compound, space group, functional, enthalpy of formation [eV atom⁻¹]
Sn2CGe, "P-4m2, No. 115", DFT (LDA), 0.65